TiPd4Zn2Sn [P4/mmm, #123] / r²SCAN / σ_abs/V for a small spherical nanoparticle in water at λ = 400–700 nm: 16 μm²/μm³ / σ_abs/V for a small spherical nanoparticle in water at λ = 700–1350 nm: 5.8 μm²/μm³
SrNiSn3 [I4mm, #107] / r²SCAN / σ_abs/V for a small spherical nanoparticle in water at λ = 400–700 nm: 15 μm²/μm³ / σ_abs/V for a small spherical nanoparticle in water at λ = 700–1350 nm: 4.7 μm²/μm³
Zr4AgC3 [P6_3/mmc, #194] / r²SCAN / σ_abs/V for a small spherical nanoparticle in water at λ = 400–700 nm: 16 μm²/μm³ / σ_abs/V for a small spherical nanoparticle in water at λ = 700–1350 nm: 6.1 μm²/μm³
ScAg4In [P6/mmm, #191] / r²SCAN / σ_abs/V for a small spherical nanoparticle in water at λ = 400–700 nm: 24 μm²/μm³ / σ_abs/V for a small spherical nanoparticle in water at λ = 700–1350 nm: 4.3 μm²/μm³
YPt7Sn2Ge2 [I4/mmm, #139] / r²SCAN / σ_abs/V for a small spherical nanoparticle in water at λ = 400–700 nm: 14 μm²/μm³ / σ_abs/V for a small spherical nanoparticle in water at λ = 700–1350 nm: 5.4 μm²/μm³
Sm-type thulium / r²SCAN / σ_abs/V for a small spherical nanoparticle in water at λ = 400–700 nm: 17 μm²/μm³ / σ_abs/V for a small spherical nanoparticle in water at λ = 700–1350 nm: 5.3 μm²/μm³
MgAu5Bi [P4/mmm, #123] / r²SCAN / σ_abs/V for a small spherical nanoparticle in water at λ = 400–700 nm: 19 μm²/μm³ / σ_abs/V for a small spherical nanoparticle in water at λ = 700–1350 nm: 2.3 μm²/μm³
Lu6Ni2Sn [Immm] / r²SCAN / σ_abs/V for a small spherical nanoparticle in water at λ = 400–700 nm: 17 μm²/μm³ / σ_abs/V for a small spherical nanoparticle in water at λ = 700–1350 nm: 5.6 μm²/μm³
ScPdGe [P-62m, #189] / r²SCAN / σ_abs/V for a small spherical nanoparticle in water at λ = 400–700 nm: 15 μm²/μm³ / σ_abs/V for a small spherical nanoparticle in water at λ = 700–1350 nm: 7.3 μm²/μm³
CaRuGa4 [Pmma, #51] / r²SCAN / σ_abs/V for a small spherical nanoparticle in water at λ = 400–700 nm: 13 μm²/μm³ / σ_abs/V for a small spherical nanoparticle in water at λ = 700–1350 nm: 6.4 μm²/μm³
YScW4 [F-43m, #216] / r²SCAN / σ_abs/V for a small spherical nanoparticle in water at λ = 400–700 nm: 12 μm²/μm³ / σ_abs/V for a small spherical nanoparticle in water at λ = 700–1350 nm: 5.4 μm²/μm³
Li4ZnAl3 [P-4m2, #115] / r²SCAN / σ_abs/V for a small spherical nanoparticle in water at λ = 400–700 nm: 7.4 μm²/μm³ / σ_abs/V for a small spherical nanoparticle in water at λ = 700–1350 nm: 10 μm²/μm³
LuNi7O12 [Im-3] / r²SCAN+U / σ_abs/V for a small spherical nanoparticle in water at λ = 400–700 nm: 22 μm²/μm³ / σ_abs/V for a small spherical nanoparticle in water at λ = 700–1350 nm: 13 μm²/μm³
Cr2IrC [P6_3/mmc, #194] / r²SCAN / σ_abs/V for a small spherical nanoparticle in water at λ = 400–700 nm: 9.4 μm²/μm³ / σ_abs/V for a small spherical nanoparticle in water at λ = 700–1350 nm: 3.1 μm²/μm³
Pd5Pt4Al4 [I4/m] / r²SCAN / σ_abs/V for a small spherical nanoparticle in water at λ = 400–700 nm: 20 μm²/μm³ / σ_abs/V for a small spherical nanoparticle in water at λ = 700–1350 nm: 5.1 μm²/μm³
Hf2PtZn [Amm2] / r²SCAN / σ_abs/V for a small spherical nanoparticle in water at λ = 400–700 nm: 19 μm²/μm³ / σ_abs/V for a small spherical nanoparticle in water at λ = 700–1350 nm: 5.2 μm²/μm³